DFT results

crystal	case	theory	remark	common logarithm of the rate constant of the forward reaction in s⁻¹ per site, at 200 °C and unit coverages	common logarithm of the rate constant of the forward reaction in s⁻¹ per site, at 300 °C and unit coverages	common logarithm of the rate constant of the forward reaction in s⁻¹ per site, at 400 °C and unit coverages	log10(k_rev/s⁻¹) at 300 °C, per site at unit coverages
elementary step Me-amd_ads + CH3CH2OH_ads → HMe-amd_ads + CH3CH2O_ads on the (111) facet of Ir	HMe-amd: N,N'-dimethylacetamidine, Me-amd: N,N'-dimethylacetamidinate	harmonic transition-state theory on optB88-vdW//rev-vdW-DF2	the same calculation in rev-vdW-DF2 missed its lab check on barriers	7.6	8.3	8.7	13.1
the reaction NiCl* + H* → Ni* + HCl* on Ni-terminated δ-Ni2Si(100) (axes b < a < c)	-	harmonic transition-state theory on optB88-vdW//rev-vdW-DF2	the same calculation in rev-vdW-DF2 missed its lab check on barriers; the saddle is mainly another motion than the bond's breaking	1.0	3.3	4.9	11.9